Simulation summary

Q: What does HSE06 give for CuSbOSe (space group Aem2)?
A: The calculated minimum direct band gap is 1.54 eV, the calculated Eg^SOC is 1.36 eV and the calculated minimum direct band gap with spin-orbit coupling is 1.50 eV.

Q: What does HSE06 give for BiNa₂RbF₆ (space group No. 146)?
A: The calculated minimum direct band gap is 6.37 eV, the calculated Eg^SOC is 5.72 eV and the calculated minimum direct band gap with spin-orbit coupling is 5.78 eV.

Q: What does HSE06 give for Cu₂CaSrH₆ (space group No. 15)?
A: The calculated minimum direct band gap is 2.17 eV and the calculated Eg^SOC is 2.01 eV.

Task: estimate the r2SCAN result for CuSr₃Sb₂O₉ (space group No. 12).
Answer: calculated minimum direct band gap 0.55 eV and calculated Eg^SOC 0.52 eV

Task: estimate the HSE06 result for UPbRb₂Se₄ (space group No. 10).
Answer: calculated minimum direct band gap 2.18 eV

Task: estimate the r2SCAN+rVV10 result for C₂H₄AlCl₄Cu (space group No. 33).
Answer: calculated minimum direct band gap 3.89 eV

Q: What does HSE06 give for GaOsFeTa (space group No. 216)?
A: The calculated minimum direct band gap is 1.75 eV, the calculated Eg^SOC is 1.10 eV and the calculated minimum direct band gap with spin-orbit coupling is 1.72 eV.

Task: estimate the HSE06 result for WPtBaO₆ (space group No. 149).
Answer: calculated minimum direct band gap 3.33 eV, calculated Eg^SOC 3.03 eV and calculated minimum direct band gap with spin-orbit coupling 3.04 eV

Task: estimate the HSE06 result for C22H18O8 (space group P-1).
Answer: calculated minimum direct band gap 3.57 eV and calculated Eg^SOC 3.57 eV

Q: What does HSE06 give for NpLaNa₂O₆ (space group No. 14)?
A: The calculated minimum direct band gap is 3.14 eV, the calculated Eg^SOC is 2.67 eV and the calculated minimum direct band gap with spin-orbit coupling is 2.73 eV.

Task: estimate the HSE06 result for Ba2YAmO6 (space group Fm-3m).
Answer: calculated minimum direct band gap 3.36 eV

Task: estimate the HSE06 result for AuRbH (space group No. 65).
Answer: calculated minimum direct band gap 1.55 eV, calculated Eg^SOC 0.90 eV and calculated minimum direct band gap with spin-orbit coupling 1.62 eV

Task: estimate the HSE06 result for AgNa₃Cl₄ (space group No. 139).
Answer: calculated minimum direct band gap 5.19 eV and calculated Eg^SOC 3.63 eV

Q: What does HSE06 give for Li2CoGeO4 (space group Pc)?
A: The calculated minimum direct band gap is 4.04 eV.

Task: estimate the HSE06 result for K2MnSe2S (space group P-1).
Answer: calculated minimum direct band gap 0.97 eV

Q: What does HSE06 give for Sr₄Na₃CsCl₁₂ (space group No. 204)?
A: The calculated minimum direct band gap is 6.59 eV and the calculated Eg^SOC is 6.53 eV.

Task: estimate the HSE06 result for TaCrBa₂S₆ (space group No. 225).
Answer: calculated minimum direct band gap 1.26 eV and calculated Eg^SOC 1.13 eV

Task: estimate the r2SCAN result for tetragonal MoPr₂O₆ (space group No. 142) (remark: 4f levels left out).
Answer: calculated minimum direct band gap 3.06 eV

Q: What does HSE06 give for ZrLiKO₃ (space group No. 63)?
A: The calculated minimum direct band gap is 5.58 eV and the calculated Eg^SOC is 5.27 eV.

Q: What does HSE06 give for ULuO₄ (space group No. 166)?
A: The calculated minimum direct band gap is 2.84 eV.

Task: estimate the HSE06 result for MnMg₂LaH₈ (space group No. 164).
Answer: calculated minimum direct band gap 2.40 eV and calculated Eg^SOC 2.02 eV

Q: What does HSE06 give for Ir₂Cu₂Ca₅O₁₂ (space group No. 1)?
A: The calculated minimum direct band gap is 1.70 eV.

Q: What does HSE06 give for AgCe₃SiS₇ (space group No. 173)?
A: The calculated minimum direct band gap is 2.89 eV.

Q: What does HSE06 give for CsAsSe3 (space group P21)?
A: The calculated minimum direct band gap is 2.08 eV and the calculated Eg^SOC is 2.00 eV.

Q: What does HSE06 give for Cu2MgO4 (space group I41/amd)?
A: The calculated minimum direct band gap is 2.73 eV and the calculated Eg^SOC is 2.47 eV.

Q: What does GW (G₀W₀@r2SCAN) give for GaMgAgF₆ (space group No. 163)?
A: The calculated minimum direct band gap is 6.62 eV, the quasiparticle renormalization factor Z at the VBM is 0.82, the quasiparticle residue at the bottom of the conduction band is 0.88, the calculated Eg^SOC is 6.53 eV and the calculated minimum direct band gap with spin-orbit coupling is 6.53 eV.

Task: estimate the HSE06 result for C17H11N5O2 (space group P-1).
Answer: calculated minimum direct band gap 2.28 eV and calculated Eg^SOC 2.24 eV

Q: What does HSE06 give for PbMnSe₂O₈ (space group No. 155)?
A: The calculated minimum direct band gap is 4.53 eV and the calculated Eg^SOC is 3.92 eV.

Task: estimate the r2SCAN+U result for Cr₂Mn₂Li₃O₈ (space group No. 2).
Answer: calculated minimum direct band gap 1.40 eV

Task: estimate the HSE06 result for C7H9NO2 (space group P-1).
Answer: calculated minimum direct band gap 4.77 eV and calculated Eg^SOC 4.77 eV

Task: estimate the HSE06 result for CdSb₂S₄ (space group No. 12).
Answer: calculated minimum direct band gap 2.11 eV, calculated Eg^SOC 1.87 eV and calculated minimum direct band gap with spin-orbit coupling 2.08 eV

Task: estimate the HSE06 result for C₂₀H₁₈N₂O₂S₂ (space group No. 2).
Answer: calculated minimum direct band gap 1.97 eV and calculated Eg^SOC 1.94 eV